Task: estimate the DFT-r2SCAN result for interstitial N at the coincidence interface of RuAl(110) with O-terminated α-quartz SiO2(0001) (one solute atom per 1.26 nm², matched at 10:6 surface cells, rotated by 0°, SiO2 strained by 1.1% and -1%) (remark: not checked against measurements; an idealized interface, with no sites tried inside the SiO2; the partner has distorted; may not be fully relaxed; the host has moments that may be an artifact; the interface was relaxed in a higher electronic state; the conductor would break within itself first; the fracture surfaces are metastable; the bare oxygen-rich face may have a lower form).
Answer: bulk-to-free-surface segregation energy of an interstitial solute, bulk RuAl to RuAl fracture surface (negative ⇒ segregation favoured) -1.50 eV

Task: estimate the RPBE//rev-vdW-DF2 result for the elementary step Ir(CH$_2$CHCH$_2$)(CO)$_3$* → Ir(CH$_2$CCH$_2$)(CO)$_3$* + H* on CH$_2$CHCH$_2$-covered Ir(211) with 2.2 preadsorbed CH$_2$CHCH$_2$ per nm² (surface cell area 1.82 nm²) (remark: it may split as it lands).
Answer: forward barrier E$_a$,fwd, referenced to the adsorbed reactant 0.85 eV

Task: estimate the rev-vdW-DF2 result for the saddle point for N migration into the Al/Ni-terminated (110) surface of NiAl (weakest-bound N_ads of 7 per cell (10.0 atoms nm⁻²), between its minimum-energy sites on the surface and in the first 2.15 Å below, coadsorbates staying on the surface) (remark: the layer reconstructs the surface, and other reconstructions may be lower).
Answer: magnitude of the largest host-atom displacement from all N in the simulation cell 2.11 angstrom and substrate deformation energy per supercell caused by all its N atoms 7.27 eV

Task: estimate the r2SCAN on r2SCAN+rVV10 geometries result for a Cl atom (in ClMoO2; bonded to Mo) of the adsorbed product of the step Ge-H* + MoO2Cl2 → Ge-MoO2Cl* + HCl on H-terminated Ge(111) (one H per top-layer Ge atom) (coverage = 0.80/nm2) (remark: the product may have lower forms).
Answer: Bader atomic charge q(Cl) in the electronic ground state -0.51 e

Q: What does DFT-r2SCAN give for the Ca$_\text{Ga}$–Be$_\text{i}$ pair in GaN (charge +1, C1 but nearly Cs symmetry, local vibrational mode: the 8th highest of 9 found about its light atoms, in a phonon gap) (remark: its lab check passed, but had no case like this; further local modes may be missing)?
A: The harmonic vibrational frequency is 482 cm-1.

Q: What does PBEsol ΔSCF on r2SCAN+rVV10 geometries give for a surface Al atom (bonded to 3 N, and to O of the adsorbate; 1.8 Å below the adsorbate-free surface's top heavy atom; Al-N 1.86 to 1.88 Å, Al-adsorbate O 1.93 Å) beside intact adsorbed acetylacetone (enol) on AlN(0001) with a 3:4 ratio of adsorbed F to top-layer Al (coverage = 1.00/nm2) (remark: its lab check passed, but had no case like this; the slab has an unscreened polarization field; the slab's own field lowers the top's lines by roughly 0.55 eV against the substrate's; its calibration, in a metal, may not carry over; a bond of the surface opens)?
A: The Al 2p3/2 core ionization energy (relative to the vacuum level of the surface with no adsorbate, calibrated using one experimental peak) is 80.31 eV.

Q: What does harmonic transition-state theory on r2SCAN+rVV10//rev-vdW-DF2 give for the elementary reaction TiBr$_4$(ads) + SiI$_3$(ads) → TiBr$_3$(ads) + SiBrI$_3$(ads) on the Si/Ti-terminated (131) surface of C54-TiSi$_2$ in the a < b < c setting (remark: the same calculation in rev-vdW-DF2 missed its lab check on barriers; a reactant or product has no intact minimum; further bonds break past the saddle)?
A: The log10 k$_{fwd}$ (s⁻¹ per site, unit coverages) at 200 °C is 0.5, the log10 k$_{fwd}$ (s⁻¹ per site, unit coverages) at 300 °C is 2.6 and the log10 k$_{fwd}$ (s⁻¹ per site, unit coverages) at 400 °C is 4.1.

Task: estimate the DFT-r2SCAN result for the Sc$_\text{Hf}$–Sr$_\text{Hf}$ pair in ordered Hf$_{0.5}$Zr$_{0.5}$O$_2$ in Pc (polar orthorhombic phase, alternating Hf/Zr (001) layers, charge state -1) (remark: such values missed their lab check).
Answer: O 1s binding energy shift from the defect-free crystal in the initial-state approximation, for one atom 3.0 Å from the defect centre (lower value of 2 site types at this distance) -0.60 eV, initial-state chemical shift of the oxygen 1s binding energy, referenced to the perfect lattice, for the atom with the higher value of 2 distinct kinds lying 3.0 Å from the centre of the defect -0.48 eV, O 1s binding energy shift from the defect-free crystal in the initial-state approximation, for one atom 3.5 Å from the defect centre (lower value of 2 site types at this distance) -0.50 eV, initial-state chemical shift of the oxygen 1s binding energy, referenced to the perfect lattice, for the atom with the higher value of 2 distinct kinds lying 3.5 Å from the centre of the defect 0.04 eV, O 1s binding energy shift relative to defect-free bulk in the initial-state approximation (single atom 3.7 Å from the defect centre) -0.14 eV and O 1s binding energy shift relative to defect-free bulk in the initial-state approximation (single atom 3.8 Å from the defect centre) -0.24 eV

Task: estimate the DFT-HSE06 result for the O$_\text{N}$–Si$_\text{N}$ pair in β-Si$_3$N$_4$ (charge -1, spin 1/2, on the N site with 3 Si at a mean 1.74 Å and the N site with 3 Si at a mean 1.74 Å, about C1 symmetry, nucleus: Si with 3 N at 1.74 to 1.78 Å and 1 Si at 2.19 Å, 4.72 Å from the atom with the most spin).
Answer: atomic spin population (Voronoi partitioning) 0.125 electrons, s contribution to the site's PAW-sphere spin magnetisation 0.026 electrons, integrated p spin density inside the atomic PAW sphere 0.044 electrons and d contribution to the site's PAW-sphere spin magnetisation 0.003 electrons

Q: What does DFT-r2SCAN give for an In atom (bonded to 5 O; 3.41 Å from the defect) at interstitial H (charge -1; as a hydroxyl; nearest metals In at 2.4 Å, In at 2.7 Å, In at 2.8 Å, Ga at 2.9 Å and In at 3.4 Å) in amorphous InGaZnO_x (In/Ga/Zn molar ratio 10/1/1) (remark: such values missed their lab check, which had only other elements; a learned potential made the glass; the structure isn't a minimum in HSE06; it may ionize in a larger cell; metals trap two of the electrons, and in HSE06 such forms are almost never as stable as charge +1; includes a lasting rearrangement of the glass)?
A: The ¹¹⁵In C_Q is -188 MHz and the quadrupolar asymmetry parameter η$_Q$ is 0.63.

Q: What does r2SCAN-D4/SMD//B3LYP-D4 give for the cleavage of the Sn–O bond by H$_3$PO$_4$ in water for the Sn(OH)$_2$F-OSn(OH)$_3$ cluster model of SnO$_2$ (3 extra explicit H2O, [etchant] = 1 M, incoming ligand coordinates to the metal first) (remark: this method missed its lab check; no saddle was found, so a constrained structure stands in for it; includes the metal's uptake of water; the metal may hold too few waters; forms with a further bridge, which can be much lower, were left out)?
A: The ΔG(separated reactants → TS2) for Sn–O bond cleavage with transfer of hydrogen at 25 °C is -87.6 kJ/mol.

Task: estimate the r2SCAN molecular dynamics result for the recoil ejection of Hf(NH3) from the surface of aminated monoclinic HfO2(001), with 3.8 bridging NH2 and 3.8 bridging OH per nm², then modified (added HF: 0.9 per nm²) (Hf(NH$_3$) launched outward along the surface normal with 19.27 eV, all its atoms moving at one velocity, 5 Hf-O and 1 Hf-F surface bonds, Hf 2.72 Å below the highest atom, 1.06 nm² cell at 0 K, single run) (remark: may be off, as the trajectory didn't conserve energy well).
Answer: net potential-energy increase ΔE$_p$ after 11.8 fs 1.62 eV, net potential-energy increase ΔE$_p$ after 25.3 fs 3.66 eV, net potential-energy increase ΔE$_p$ after 38.8 fs 5.63 eV, net potential-energy increase ΔE$_p$ after 55.3 fs 7.78 eV, net potential-energy increase ΔE$_p$ after 74.8 fs 9.73 eV and net potential-energy increase ΔE$_p$ after 98.8 fs 10.93 eV